{"compound": "BN", "space_group": "F-43m", "system": "As on N's site next to a vacancy of N, in the lowest form on its migration path", "method": "hybrid DFT (HSE06)", "remark": "not checked against measurements", "charge-state +1 relaxation volume, Fermi level pinned to the valence band edge [Å3]": 11.5, "Ω_rel for q = +1 with EF at the conduction-band minimum [Å3]": 12.0}
{"compound": "HfO2:Mg (Pca2₁, 3.12% cation-site substitution, 1.56% of O sites vacant for charge balance)", "system": "uniform switching through the tetragonal structure, (111) film, ε_biax = 0%, one quasirandom Hf31MgO63 cell", "method": "DFT (r2SCAN)", "remark": "not checked against measurements; the tetragonal structure is distorted", "barrier height for polarization switching [meV per formula unit]": 66.1, "relative energy of the reversed state (initial state = 0, dopants not redistributed) [meV per formula unit]": 9.6, "switched charge density along c divided by two (Ps) [μC cm⁻²]": 48.2}
{"compound": "α-AlF3(01-12) at its fivefold site", "system": "reaction AlI* + F* + HI(g) → AlI2* + HF(g) at a top Al atom (originally bonded to 5 F), 1.92 nm² cell", "method": "HSE06-D3(BJ)//r2SCAN+rVV10", "remark": "not checked against measurements; a state may be metastable", "energy change on ligand uptake [eV]": 0.94}
{"compound": "adsorbed CH3 on Co/Si-terminated CoSi2(110)", "method": "rev-vdW-DF2", "remark": "this method missed its lab check on binding energies", "harmonic Gibbs free energy of adsorption at 10 Pa and 200 °C [eV]": -1.03, "harmonic Gibbs free energy of adsorption at 10 Pa and 300 °C [eV]": -0.79, "harmonic Gibbs free energy of adsorption at 10 Pa and 400 °C [eV]": -0.56}
{"compound": "reaction Ta(N(CH3)2)2(NH)* → Ta(N(CH3)2)2N* + H* on N-terminated ε-TaN(10-11)", "method": "rev-vdW-DF2", "remark": "this method missed its lab check", "forward barrier Ea,fwd, referenced to the adsorbed reactant [eV]": 0.88}
{"compound": "the reaction MoF5* + H* → MoF4* + HF* on Si-terminated hexagonal MoSi2(10-11)", "method": "rev-vdW-DF2", "remark": "this method missed its lab check; the surface itself rearranges", "reaction barrier referenced to the separately adsorbed reactants [eV]": 1.68}
{"compound": "amorphous In-Ga-Zn oxide (In:Ga:Zn = 4:2:3)", "system": "O atom (neighbours Zn at 1.91 Å (which has 4 O), Zn at 1.97 Å (4 O), In at 2.15 Å (5 O), In at 2.36 Å (6 O); 2.5 Å from the defect) at an O vacancy holding one H (charge 0; as H on metal; the missing O was bonded to 1 In, 1 Ga and 2 Zn; nearest metals In at 1.7 Å, In at 2.2 Å, In at 2.3 Å, Zn at 2.9 Å and Ga at 3.4 Å)", "method": "DFT (r2SCAN)", "remark": "not checked against measurements; a learned potential made the glass; this form is never the stable one in HSE06", "A_iso(¹⁷O) [MHz]": -23.4, "¹⁷O hyperfine tensor eigenvalue closest to zero [MHz]": -15.4, "intermediate-magnitude principal value of the ¹⁷O hyperfine tensor [MHz]": -15.5, "¹⁷O hyperfine principal value (largest in magnitude) [MHz]": -39.4}
{"compound": "bare Cu(111)", "system": "C atom (bonded to 2 O and C) of intact adsorbed acetic acid, coverage 1.14 per nm²", "method": "RPBE ΔSCF on r2SCAN+rVV10 geometries", "Fermi-referenced C 1s XPS binding energy calibrated to a single measured peak [eV]": 287.61}
{"compound": "germanium", "system": "native germanium interstitial, defect charge 0, lattice constants taken from experiment", "method": "DFT (r2SCAN)", "remark": "such values missed their lab check; one k-point can split like atoms by about 0.3 eV", "mean initial-state Ge 2p binding energy shift of 2 atoms at 1.3 Å from the defect centre, relative to the pristine crystal [eV]": -0.28, "mean initial-state Ge 2p binding energy shift of 2 atoms at 2.4 Å from the defect centre, relative to the pristine crystal [eV]": 0.18, "mean initial-state Ge 2p binding energy shift of 2 atoms at 2.9 Å from the defect centre, relative to the pristine crystal [eV]": -0.29, "mean initial-state Ge 2p binding energy shift of 4 atoms at 3.7 Å from the defect centre, relative to the pristine crystal [eV]": 0.10, "mean initial-state Ge 2p binding energy shift of 2 atoms at 4.2 Å from the defect centre, relative to the pristine crystal [eV]": -0.14, "mean initial-state Ge 2p binding energy shift of 4 atoms at 4.6 Å from the defect centre, relative to the pristine crystal [eV]": 0.04}
{"compound": "4H-silicon carbide", "system": "silicon antisite on the carbon site paired with a hydrogen interstitial defect, 4H polytype, charge -1, Cs symmetry, local vibrational mode: the highest of 3, mainly a stretch of Si-H", "method": "DFT (r2SCAN)", "mode kinetic energy fraction on the defect H": 0.98, "angle between the c axis and the displacement of the defect H atom [degrees]": 72}
{"compound": "C–Ir pair (neutral atoms, isolated)", "system": "lowest-lying state found, measured from the free-atom dissociation limit", "method": "scalar-relativistic MP2", "remark": "not checked against measurements", "energy relative to the separated atoms at R = 0.2 Å [eV]": 7283.8, "energy relative to the separated atoms at R = 0.25 Å [eV]": 4467.4, "energy relative to the separated atoms at R = 0.3 Å [eV]": 2919.5, "energy relative to the separated atoms at R = 0.35 Å [eV]": 1966.2, "energy relative to the separated atoms at R = 0.4 Å [eV]": 1359.2, "energy relative to the separated atoms at R = 0.45 Å [eV]": 966.2}
{"compound": "the gas-phase dissociative ionization e⁻ + Al(iPr)Cl2 → AlCl2⁺ + iPr + 2 e⁻", "method": "B2GP-PLYP-D3(BJ)//ωB97X-D3(BJ)", "remark": "not checked against measurements", "0 K thermochemical threshold energy [eV]": 10.88}
{"compound": "indium gallium zinc oxide", "space_group": "R3m, No. 160", "system": "oxygen monovacancy (V_O), ordered configuration, O site with Ga_1In_3 coordination, +2 charge state", "method": "DFT (PBEsol)", "remark": "its small supercell probably lowers the symmetry; a lower structure may have been missed; this charge state may not be the stable one", "distance from the vacancy site to its 2 nearest In neighbors [angstrom]": 2.32, "separation between the vacancy site and its nearest Ga neighbour [angstrom]": 2.32, "distance from the vacancy to the 3rd nearest In atom [angstrom]": 2.38, "distance from the vacancy site to its 2 nearest O neighbors [angstrom]": 2.54, "distance from the vacancy to the 3rd nearest O atom [angstrom]": 2.58}
{"compound": "Ru adatom (single) on Ru(0001), top layer Ru_3Sb in composition", "method": "DFT (PBEsol)", "remark": "not checked against measurements; functionals disagree on its spin; the added element's arrangement is assumed", "ΔE_hop, easy direction [eV]": 0.674, "exchange-mechanism migration barrier of the adatom at the surface [eV]": 0.862}
{"compound": "the reaction Ti(N(CH3)2)2Cl2* + SiH3* → Ti(N(CH3)2)2Cl* + SiH3Cl* on Si-terminated C54-TiSi2(111)", "method": "optB88-vdW//rev-vdW-DF2", "remark": "the same calculation in rev-vdW-DF2 missed its lab check", "reaction barrier referenced to the separately adsorbed reactants [eV]": 1.22}
{"compound": "PdAl", "space_group": "P2_13, No. 198", "system": "nitrogen interstitial defect", "method": "DFT (r2SCAN)", "point-defect relaxation volume from a 216-site supercell calculation [Å3]": 8.9, "nearest defect atom–Al distance [angstrom]": 1.87, "Bader charge of the N defect atom [e]": -2.03}
{"compound": "α-alumina", "space_group": "R-3c, No. 167", "system": "substitutional iron impurity at the aluminum site, N↑ − N↓ equivalent to 3 μB at q = +2 and 2 μB at q = +1", "method": "DD-r2SCAN", "remark": "such values missed their lab check", "PL band width W(0 K) for electron capture by the +2 state [eV]": 0.67}
{"compound": "surface reaction MoCl4* + Si* ⟶ MoCl3* + SiCl* on the Mo(321) slab", "method": "harmonic transition-state theory on RPBE//rev-vdW-DF2", "remark": "close to its periodic image, so may depend on the cell's size; a reactant or product has no intact minimum", "lg(kf/s⁻¹) at 200 °C, site-normalised, unit coverages": -1.6, "lg(kf/s⁻¹) at 300 °C, site-normalised, unit coverages": 0.8, "lg(kf/s⁻¹) at 400 °C, site-normalised, unit coverages": 2.6}
{"compound": "Si segregant at the Ti-terminated Cu(111)/TiN(111) coincidence interface", "system": "interfacial solute density of one atom per 0.66 nm², 4:3 surface cells in coincidence at 30°, TiN side strained by -2.4% and -2.4%", "method": "RPBE", "remark": "the same calculation in r2SCAN missed its lab check; an idealized interface, with no sites tried inside the TiN; the conductor would break within itself first", "Rice-Wang strengthening energy per solute atom (positive = strengthening, negative = embrittling), solute remaining on the Cu surface [eV]": 0.25}
{"compound": "HF attack on a Ge(OH)F2-OGe(OH)3 cluster representing GeO2 with Ge–O bond rupture in aqueous medium", "system": "associative pathway, 3 additional explicit waters, etchant concentration 1 mol/L", "method": "PBE0-D3(BJ)/SMD//B3LYP-D4", "remark": "this method missed its lab check", "Gibbs energy change ΔG for forming the prereaction complex from the separated reactants at 25 °C [kJ/mol]": 12.6, "relative Gibbs energy of intermediate 1 (adduct, 25 °C, separated reactants = 0) [kJ/mol]": -16.1, "G_rel(TS2) at 25 °C (Ge–O bond making, isolated reactants = 0) [kJ/mol]": 16.9, "Gibbs energy ΔG of the 2nd intermediate (addition complex) relative to the infinitely separated reactants at 25 °C [kJ/mol]": -9.1, "G_rel of the 3rd intermediate (adduct, T = 25 °C, zero at isolated reactants) [kJ/mol]": -1.0, "ΔG(INT4) vs. separated reactants (adduct, 25 °C) [kJ/mol]": 3.6}
{"compound": "the aqueous cleavage of the Ge-N bond of Ge(OH)3-NHGeH3 (a cluster model of germanium oxynitride) by HF", "system": "3 further explicit waters, etchant at 1 mol/L, associative path", "method": "LC-ωPBE-D3(BJ)/SMD//B3LYP-D4", "remark": "this method missed its lab check", "Gibbs energy change ΔG for forming the prereaction complex from the separated reactants at 25 °C [kJ/mol]": 4.8, "ΔG‡(TS1) vs. separated reactants (Ge–F formation, 25 °C) [kJ/mol]": 15.3, "free energy of the adduct intermediate relative to the isolated reactants at 25 °C [kJ/mol]": -28.8, "Gibbs energy at 25 °C of the second transition state, where the germanium–nitrogen bond breaks, referenced to infinitely separated reactants [kJ/mol]": 13.5, "relative free energy of the product complex (PC) at 25 °C, with the sum of the isolated reactants set to zero [kJ/mol]": -35.5}
{"compound": "gas-phase reaction RhCp(chd) + H2 → RhH(chd) + CpH", "system": "chd: 1,3-cyclohexadiene", "method": "PBE0-D3(BJ)", "transition-state imaginary wavenumber (magnitude) [cm⁻¹]": 1030, "TS H-H distance (bond cleaved) [angstrom]": 1.256, "r‡(Rh···C), breaking [angstrom]": 2.620, "d(C-H) of the forming bond in the transition state [angstrom]": 1.466, "d(Rh-H) of the forming bond in the transition state [angstrom]": 1.606}
{"compound": "second transition state in the aqueous cleavage of the In-As bond of In(OH)2(H2O)-AsH2 (a cluster model of InAs) by acid hydrolysis with H3O⁺", "system": "3 further explicit waters, etchant at 1 mol/L, hydrolysis; at this point: In-As breaks", "method": "B3LYP-D4/C-PCM", "In–As distance to the leaving group [angstrom]": 3.515, "absolute value of the imaginary frequency [cm⁻¹]": 77}
{"compound": "tungsten", "space_group": "Im-3m, No. 229", "system": "migration of a substitutional Mg impurity atom into a neighboring V_W, hop length 2.74 Å, hop vector (0.5, 0.5, 0.5) in units of the lattice vectors a, b, c", "method": "PBEsol + a wind-force scattering model", "remark": "the same calculation in r2SCAN missed its lab check; the calculated sign isn't robust; its sign is often wrong in transition metals", "electron-wind coefficient K = Z*_wind ρ for current along the jump (negative for a push along the electron flow) [uOhm cm]": 8}
{"compound": "Σ9 (221)[1-10] symmetric tilt grain boundary in CsCl-type NiAl doped with interstitial nitrogen", "system": "areal solute density 1.35 atoms/nm²", "method": "PBEsol + Landauer transport", "remark": "the same calculation in r2SCAN missed its lab check on pure metals' clean boundaries; a lower structure may exist; may not be converged", "increase in resistance-area product over the clean boundary [fΩ m²]": 0.12, "specific resistance (resistance × area) [fΩ m²]": 1.18, "R̄ [%]": 55.8, "areal Landauer conductance [×10¹⁵ S/m²]": 0.4708}
{"compound": "Si,Ce-codoped polar orthorhombic HfO2 (Pca2₁) with 6.25% Si and 6.25% Ce on the cation sites", "system": "fully relaxed, single Hf28Si2Ce2O64 SQS", "method": "r2SCAN+rVV10", "remark": "not checked against measurements", "mean optical dielectric constant": 4.77}
{"compound": "gas-phase reaction In(NMe2)(OH)2 → In(OH)2 + NMe2", "method": "a collision-limit estimate on CCSD(T)//PBE0-D3(BJ)", "remark": "not checked against measurements", "upper-bound log10 k(p→∞) at 200 °C, with k in s⁻¹": -6.5, "upper-bound log10 k(p→∞) at 300 °C, with k in s⁻¹": -2.1, "upper-bound log10 k(p→∞) at 400 °C, with k in s⁻¹": 1.1}
{"compound": "wurtzite-structure GaN with 8.33% of its cation sites occupied by Lu", "system": "(0001) film, -2% epitaxial strain, one Ga44Lu4N48 SQS supercell, single-domain state", "method": "DFT (r2SCAN)", "remark": "not checked against measurements", "piezoelectric stress constant e33 [C/m²]": 0.61, "piezoelectric stress constant e31 [C/m²]": -0.59, "piezoelectric stress constant e15 [C/m²]": -0.39, "e31,f [C/m²]": -0.78}
{"compound": "the gas-phase abstraction SiH3N(CH3)2 + H → SiH3N(CH2)(CH3) + H2", "method": "ωB97M-V//ωB97X-D3(BJ)", "ΔrH(298 K) [kJ/mol]": -49.9, "Gibbs free energy change for the reaction at 100 °C and 1 bar [kJ/mol]": -60.3, "Gibbs free energy change for the reaction at 200 °C and 1 bar [kJ/mol]": -63.4, "Gibbs free energy change for the reaction at 300 °C and 1 bar [kJ/mol]": -66.7, "Gibbs free energy change for the reaction at 400 °C and 1 bar [kJ/mol]": -70.0}
{"compound": "hexagonal lanthanum oxide", "system": "hydrogen interstitial defect, charge 0, spin 1/2, about D3d symmetry, nucleus: O with 4 La at 2.35 to 2.44 Å and 1 H at 2.47 Å, 2.47 Å from the atom with the most spin, mean of 6 alike", "method": "r2SCAN on HSE06 geometries", "remark": "this charge is never the stable one", "¹⁷O quadrupolar coupling constant CQ [MHz]": -0.42, "atomic spin population (Voronoi partitioning) [electrons]": 0.057}
{"compound": "Lu-doped tetragonal (P42/nmc) Hf0.5Zr0.5O2 with Lu on 18.8% of cation sites and compensating vacancies on 4.69% of O sites", "system": "fully relaxed, single Hf13Zr13Lu6O61 SQS", "method": "r2SCAN+rVV10", "remark": "nearer to cubic than to tetragonal", "volume per cation [Å3]": 33.38}
{"compound": "silanol-terminated SiO2 (α-cristobalite, (101) face) with 4.9 single ≡Si–OH sites per nm²", "system": "C atom (in C4H10AlO4; bonded to 2 O and 2 C) of the adsorbed product of the step O-AlMe(OiPr)* + O3 → O-AlMe(OCMe2-OOOH)* (earlier: AlMe2(OiPr) monomer binds at O-H and loses Me as CH4), adsorbed at an areal density of 0.61/nm²", "method": "HSE06 ΔSCF on r2SCAN+rVV10 geometries", "remark": "its lab check passed, but had no case like this; the product may have lower forms", "C 1s BE (vs. E_vac of the adsorbate-free surface, one-point calibration to experiment) [eV]": 293.43}